First-principles data

PBEsol predicts that a slab model of the (110) surface of CdSr (≈11 Å thick, Sr → Ca substitution at the outermost Sr sites) has an electronic DOS in a window of about ±0.2 eV centered on the Fermi energy of 0.846 states/eV per atom. PBE predicts that the CoFeB(1 1 0) surface (#69) (film thickness 7.2 Å) has an electronic DOS in a window of about ±0.2 eV centered on the Fermi energy of 0.763 states/eV per atom, a spin polarization P close to the Fermi level of -37.57 % and a maximum site-projected spin moment of 2.742 μ_B. BLYP predicts that AuAlTe2 (P3m1) has an electronic DOS in a window of about ±0.2 eV centered on the Fermi energy of 0.260 states/eV per atom and a Fermi velocity averaged over the Fermi surface of 3.008 10⁵ m/s. WC gives AgSr2O4 (#139) (remark: doubtful) an electronic DOS in a window of about ±0.2 eV centered on the Fermi energy of 0.164 states/eV per atom.